DFT results

Neutral antisite selenium on the sulfur sublattice in SnZnSSe [R3m] (vs. pure elements, 28 atoms/cell) was studied in optB88-vdW (remark: doubtful: it includes the strain energy of another functional's geometry), where its E_form equals 0.48 eV. Within rev-vdW-DF2, a neutral silicon monovacancy (site 3 of 3) in ordered Ge₀.₂₅Si₀.₇₅ [Pmm2] (+1% biaxial strain in the (100) plane (cubic {110}), 32-atom supercell, Si-rich conditions) (remark: doubtful: it includes the strain energy of another functional's geometry) is found to have an E_form of 2.98 eV. Neutral antisite silicon on the cobalt sublattice (site 1 of 2) in Co₃NiSi₈ [Cmmm] (vs. pure elements, 24 atoms/cell) was studied in PBE, where its E_form equals 3.03 eV. Within PBEsol, a neutral tungsten monovacancy in ordered W₀.₄Mo₀.₆C [P6̄m2] (vs. pure elements, 40 atoms/cell) (remark: doubtful: it includes the strain energy of another functional's geometry) is found to have an E_form of 6.32 eV. Within PBE, a neutral carbon monovacancy in ordered Hf₀.₅Ti₀.₅C [R3̄m] (vs. pure elements, 28 atoms/cell) is found to have an E_form of 0.90 eV. A neutral oxygen monovacancy in HfWO₄ [P4/mmm] (vs. pure elements, 24 atoms/cell) was studied in PBE, where its E_form equals 2.99 eV. Within PBE+D3(BJ), neutral antisite selenium on the antimony sublattice (6-fold site) in Sb₂SSeTe [R3m] (vs. pure elements, 35 atoms/cell) is found to have an E_form of 1.61 eV. Within SevenNet-0+D3(BJ) (machine-learned potential), a neutral nitrogen monovacancy in Al₂NP [R3m] (vs. pure elements, 28 atoms/cell) is found to have an E_form of 3.95 eV. A neutral selenium monovacancy (site 1 of 3) in ordered WS₀.₅Se₁.₅ [P6̄m2] (vs. pure elements, 36 atoms/cell) was studied in PBE+D3(BJ), where its E_form equals 3.00 eV. Neutral antisite palladium on the silicon sublattice (site 9 of 10) in TiCoPd₃Si₁₀ [Cm] (vs. pure elements, 45 atoms/cell) was studied in PBE, where its E_form equals -1.22 eV. Within PET-OMat-S+D3(BJ) (machine-learned potential), a neutral S vacancy (site 1 of 4) in W3MoS8 [P-6m2] (48-atom cell, from the pure elements) is found to have an E_form of 3.55 eV. Neutral antisite platinum on the molybdenum sublattice in A15 Mo₃Pt (32-atom supercell, Pt-rich conditions) was studied in PBEsol, where its E_form equals -0.24 eV. Within PBEsol, a neutral V vacancy in VNbO4 [P-421m] (24-atom cell, from the pure elements) is found to have an E_form of 3.52 eV. A neutral Zn-on-Cd antisite (site 1 of 3) in ZnCd3S4 [Cm] (32-atom cell, from the pure elements) was studied in r2SCAN, where its E_form equals -0.31 eV. Within SevenNet-0 (machine-learned potential), a neutral oxygen monovacancy (site 2 of 6) in ordered Ga₀.₅Al₁.₅O₃ [Cm] (vs. pure elements, 30 atoms/cell) is found to have an E_form of 5.97 eV. Within PBE, a neutral nickel monovacancy in Fe₂Co₂PtNi [P4mm] (vs. pure elements, 24 atoms/cell) is found to have an E_form of 0.99 eV.